Calculated properties

At the RPBE-D3//r2SCAN+rVV10 level, 3-hexyne adsorbed on β-Si3N4(0001) with 6.0 NH2 and 6.0 NH per nm² (coverage 0.67 per nm², intact) (remark: not checked against measurements) shows an adsorption energy, negative when adsorption is favourable of -0.56 eV.
At the r2SCAN ΔSCF on r2SCAN+rVV10 geometries level, a surface Ir atom (bonded to 9 Ir, and to C of the adsorbate; 0.1 Å above the adsorbate-free surface's top heavy atom) beside the adsorbed product of the step GaMe3 → GaMe2* + Me* on clean Ir(111) (adsorption density 0.98 nm⁻²) (remark: its lab check passed, but had no case like this; the product may have lower forms) shows an Ir 4f7/2 binding energy (referenced to the Fermi level, calibrated to one measured line) of 60.48 eV, an Ir 4f7/2 BE shift from the substrate signal of -0.33 eV, an initial-state contribution to the substrate-referenced iridium 4f7/2 binding-energy shift of -0.43 eV and a final-state relaxation term in BE(Ir 4f7/2) − BE(substrate Ir 4f7/2) of 0.10 eV.
At the r2SCAN-D4//ωB97X-D3(BJ) level, the gas-phase electron-impact dissociative ionization InClBr + e⁻ → Cl⁺ + InBr + 2e⁻ (remark: not checked against measurements) shows a thermochemical threshold at 0 K of 15.13 eV.
According to LAK + Boltzmann transport with a constant mean free path, Ag3Sb (Pmmn) (r2SCAN structure, axes a < c < b) (remark: not checked against measurements) has a transverse Lorentz-force magnetoresistance Δρ/ρ (mean over three axes, B × MFP = 100 T nm) of 4.8 %, a transverse Lorentz-force magnetoresistance Δρ/ρ (mean over three axes, B × MFP = 1000 T nm) of 130 %, a three-axis-averaged longitudinal orbital magnetoresistance at Bλ = 100 T·nm of 1.9 % and a three-axis-averaged longitudinal orbital magnetoresistance at Bλ = 1000 T·nm of 28 %.
According to r2SCAN on r2SCAN+rVV10 geometries, a C atom (bonded to 3 H and C; C-C 1.53 Å; one of 2 alike) of intact adsorbed Hf(NEtMe)4 on OH-terminated amorphous SiO2 (4.1 OH nm⁻²) (adsorption density 0.69 nm⁻²) (remark: one small patch, and a learned potential made the glass; the surface is metastable, as it has a lower form; at best metastable, as a reacted form is lower) has an atoms-in-molecules (AIM) charge on C in the ground state of -0.03 e, a Bader charge of C with the core hole (hole charge included) of -1.10 e, a screening electrons gained by the adsorbate with the core hole (Bader count, which overstates charge transfer) of 0.06 and a full span of initial-state C 1s XPS shifts within the set of like atoms (highest − lowest) of 0.13 eV.
According to RPBE ΔSCF on r2SCAN+rVV10 geometries, a surface Ru atom (bonded to 3 H and 9 Ru, and to Al of the adsorbate; 0.1 Å above the adsorbate-free surface's top heavy atom) beside intact adsorbed AlCl3 on Ru(0001), with a full layer of H in fcc hollows (coverage 0.99 per nm²) (remark: its lab check passed, but had no case like this) has a Ru 3d5/2 binding energy (referenced to the Fermi level, calibrated to one measured line) of 279.78 eV and a Ru 3d5/2 BE shift from the substrate signal of -0.21 eV.
At the r2SCAN+rVV10 level, the ligand transfer F* + HI → I* + HF, which hands I to a top Zr atom (originally bonded to 5 F and 3 O) on fluorine-terminated m-ZrO2(-111) with a F surface density of 18.0 nm⁻² (A = 1.33 nm² per surface cell) (remark: the starting site has a lower form; the surface is metastable, as it has a lower form) shows an I-Zr distance of the newly formed bond in the product of 2.78 Å.
According to LC-ωPBE-D3(BJ)/SMD//B3LYP-D4, the reaction Si(OH)3-OSi(OH)3 + HF + H3PO4 (aq, Si-O cleavage, SiO2 cluster model) (1 M pre-complexed etchant, +3 explicit H2O, associative route) (remark: this method missed its lab check) has a Gibbs energy of activation at 25 °C taken as the largest increase from the reactants or any preceding minimum of 61.7 kJ/mol and a log10 of the per-bond transition state theory rate in s⁻¹ at 25 °C with 1 M preformed etchant complex of 2.0.
According to ωB97M-V//ωB97X-D3(BJ), the gas-phase dissociative ionization e⁻ + Si(NMe2)2(NEtMe) → Si(NMe2)2⁺ + NEtMe + 2 e⁻ (remark: not checked against measurements) has a thermochemical threshold at 0 K of 9.41 eV.
According to transition-state theory on rev-vdW-DF2//r2SCAN+rVV10, MoO2Cl2 adsorbed on a full inhibitor layer of bis(dimethylamino)dimethylsilane (bound by SiMe2(NMe2)2 → SiC6H17N2* + ½ H2; 1.2 per nm²), less one molecule per cell, on clean Pt(111) (slab cell with a surface area of 1.67 nm²) (remark: not checked against measurements; with estimated vibrations) has an Arrhenius activation energy of molecular desorption at 400 °C of 1.01 eV, a common logarithm of k_des in s⁻¹ for the molecularly adsorbed species leaving intact at 250 °C of 7.6, a common logarithm of k_des in s⁻¹ for the molecularly adsorbed species leaving intact at 400 °C of 9.8 and a common logarithm of k_des in s⁻¹ for the molecularly adsorbed species leaving intact at 550 °C of 11.2.
According to RPBE + Boltzmann transport with electron-phonon scattering, L12 TiPd3 (remark: the same calculation in r2SCAN missed its lab check) has a ρ_ph(295 K) of 14.5 μΩ cm and a carrier mean free path of the electrons at 295 K, as the ρλ product over the electron-phonon resistivity of 22.2 nm.
At the a collision-limit estimate on PBE0-D3(BJ) level, the gas-phase reaction GeEtCl3 → GeCl3 + Et (remark: not checked against measurements) shows a log10 of the upper limit to the high-pressure-limit rate constant (s⁻¹) at 200 °C of -13.9, a log10 of the upper limit to the high-pressure-limit rate constant (s⁻¹) at 300 °C of -8.0 and a log10 of the upper limit to the high-pressure-limit rate constant (s⁻¹) at 400 °C of -3.9.
At the ωB97X-D3(BJ) level, gaseous GeCl2(OiPr)⁻ (singlet, anion of: dichloro(isopropoxo)germanium) shows a zero-point energy correction of 2.737 eV.
According to r2SCAN ΔSCF on r2SCAN+rVV10 geometries, a Hf atom (bonded to 3 N and 5 C) of intact adsorbed HfCp(NMe2)3 on clean (110)-oriented NiAl surface (adsorption density 1.08 nm⁻²) (remark: not checked against measurements; the hole is probably overscreened in this small cell; a charge-transfer final state, so the main line may lie higher; less sure for a transition metal in a compound) has a core-level Hf 4f7/2 binding-energy shift (relative to Hf bonded to 3 N and 5 C in gaseous HfCp(NMe2)3, after adding the adsorbate-free surface's work function) of 0.76 eV and a final-state (screening) part of the Hf 4f7/2 shift (relative to Hf bonded to 3 N and 5 C in gaseous HfCp(NMe2)3, after adding the adsorbate-free surface's work function) of -1.49 eV.
At the PBEsol ΔSCF on r2SCAN+rVV10 geometries level, a surface Hf atom (bonded to 6 O, and to N of the adsorbate; 1.4 Å below the adsorbate-free surface's top heavy atom) beside intact adsorbed HfCp(NMe2)3 on amorphous HfO2 with 6.7 OH per nm² (coverage 0.84 per nm²) (remark: its lab check passed, but had no case like this; one small patch, and a learned potential made the glass; its calibration, in a metal, may not carry over; at best metastable, as a reacted form is lower; a bond of the surface opens; less sure for a transition metal in a compound) shows a BE(Hf 4f7/2) relative to E_vac of the surface prior to adsorption (single-line experimental calibration) of 20.62 eV.
According to scalar-relativistic LDA, the chromium–nickel neutral-atom pair in isolation (lowest electronic state found, classical scattering, repulsive part of the potential, vs. center-of-mass energy) (remark: not checked against measurements) has a momentum-transfer cross section at 100 eV of 3.00 Å², a momentum-transfer cross section at 300 eV of 1.88 Å², a momentum-transfer cross section at 1000 eV of 1.02 Å² and a momentum-transfer cross section at 3000 eV of 0.540 Å².
According to CCSD(T)//ωB97X-D3(BJ), gaseous BEtCl2 (name: dichloro(ethyl)borane) (remark: not checked against measurements; the ion is at best metastable) has an electron affinity (adiabatic) of 0.07 eV and a vertical photodetachment energy of the anion of 1.15 eV.
According to scalar-relativistic r2SCAN, the phosphorus–barium neutral-atom pair in isolation (lowest electronic state found, classical scattering, repulsive part of the potential, P projectile on a stationary Ba target, lab-frame energy) (remark: not checked against measurements) has a nuclear stopping cross section at 123 eV of 173 eV Å², a nuclear stopping cross section at 368 eV of 303 eV Å², a nuclear stopping cross section at 1226 eV of 490 eV Å² and a nuclear stopping cross section at 3677 eV of 700 eV Å².
According to ωB97M-V/SMD//B3LYP-D4 with no outer waters, the aqueous equilibrium [AsO2(HO2)2]⁻ + H2O2 + H2O ⇌ [As(HO2)3(OH)3]⁻ (ligand, in any protonation state: peroxide) (remark: not checked against measurements, and ωB97M-V/SMD's mean absolute error on binding constants is 8.1 log units) has a log K_eq at 25 °C of -3.1 and a standard molar Gibbs energy of reaction at 25 °C of 18.0 kJ/mol.
At the ωB97M-V/SMD//B3LYP-D4 with no outer waters and a literature proton hydration energy level, the dissociation of [CrF4(H2O)2]⁻ into [CrF4(OH)(H2O)]²⁻ and H⁺ in water (remark: this method missed its lab check; the method's mean absolute error on like measurements is 4.1 log units) shows a dissociation constant (pKa, 25 °C) of 11.9 and a standard molar Gibbs energy of reaction at 25 °C of 68.0 kJ/mol.
According to harmonic transition-state theory on rev-vdW-DF2, the elementary step Si2H6* → SiH3SiH2* + H* on Si-covered Rh(111) with 9.9 preadsorbed Si atoms per nm² (lateral cell area: 1.01 nm²) (remark: this method missed its lab check on clean surfaces' barriers) has a log10 of the forward rate constant in s⁻¹ at 200 °C of 9.8, a log10 of the forward rate constant in s⁻¹ at 300 °C of 10.1, a log10 of the forward rate constant in s⁻¹ at 400 °C of 10.4, a log10 of the backward rate constant in site⁻¹ s⁻¹ at 300 °C and unit coverages of 1.6 and a log10 γ at 300 °C, γ = reaction probability per gas-surface collision of -1.8.
According to r2SCAN + one-dimensional multiphonon theory with HSE06 coupling, Sn on Ga's site next to a vacancy of N in wurtzite GaN (P63mc) (net spin 0 μB at charge +2 and 1 μB at charge +1) (remark: from an extrapolated curve; such values missed their lab check badly, and real capture can be far faster) has an electron-capture cross section of the +2 charge state at 300 K, direct multiphonon process of 3.3e-14 cm².
According to r2SCAN on r2SCAN+rVV10 geometries, a surface O atom (bonded to 2 Al, and to Al of the adsorbate; accepting an H bond from O; 0.1 Å below the adsorbate-free surface's top heavy atom) beside the adsorbed product of the step O-AlMe(OiPr)* + H2O → O-Al(OH)(OiPr)* + CH4 (earlier: AlMe2(OiPr) monomer binds at O-H and loses Me as CH4) on hydroxylated α-Al2O3(0001) (15.3 bridging OH/nm²) (adsorption density 0.73 nm⁻²) (remark: the product may have lower forms) has an atoms-in-molecules (AIM) charge on O in the ground state of -1.64 e and a Bader charge of O with the core hole (hole charge included) of -0.93 e.
According to ωB97M-V//ωB97X-D3(BJ), gaseous NiCl2(cod) (name: dichloro(1,5-cyclooctadiene)nickel) has an energy change of the anion on relaxation from the neutral geometry of -0.33 eV.